Calculated properties

We ran LDA (VWN) on Ti2W2NiCu3 [I4mm, No. 107] and found that its density of states within about 0.2 eV of the Fermi level is 1.048 states/eV per atom.
When platinum silicide (PtSi) [P213, No. 198] (lattice fixed to that of NiSi) is calculated with PBEsol (remark: doubtful), the density of states within about 0.2 eV of the Fermi level is 0.211 states/eV per atom.
We ran PBEsol on a 2D sheet of boron arsenide (BAs) and found that its lowest optical phonon at the zone centre (negative if imaginary) is 192.9 cm⁻¹.
We ran PBEsol on a 2D sheet of tantalum disulfide (TaS2) (remark: without LO-TO splitting) and found that its highest zone-center phonon is 393 cm⁻¹.
We ran r²SCAN on Au2PdInSn4 [P2/m, No. 10] and found that its volume is 23.7 Å³ per atom.
We ran PBEsol on HfVO4 [Pc, No. 7] (+1% biaxial strain parallel to (001)) and found that its magnetic moment is 0.17 μB per atom.
When ordered Ga2Se0.5Te2.5 [Cm, No. 8] (at a pressure of 4 GPa) is calculated with vdW-DF2, the density of states within about 0.2 eV of the Fermi level is 0.344 states/eV per atom.
Experimentally, unstrained LiNbO3 (R3c) has an optical gap of 3.68 eV (direct, stoichiometric composition). When ferroelectric lithium niobate [R3c, No. 161] (uniaxial [1-100] strain of -2%) is calculated with HSE06@PBE, the calculated band gap is 5.51 eV.
We ran PBE on BaPd2PSb [P4mm] and found that its volume is 23.9 Å³ per atom.
When GaAl2As3 [Imm2] is calculated with PBEsol, the lattice constant a is 4.015 Å, the lattice constant b is 12.04 Å, the lattice constant c is 5.672 Å, the density is 4.220 g/cm³, the mean distance to the nearest neighbour is 2.456 Å and the shortest distance from As to its first shell of neighbours is 2.455 Å.
When ordered Mg0.25Zn0.75O [P3m1, No. 156] is calculated with WC, the electron effective mass is 0.20 electron masses.
When wurtzite cadmium telluride [P63mc, No. 186] is calculated with LDA, the lowest optical phonon at the zone centre (negative if imaginary) is 27.64 cm⁻¹.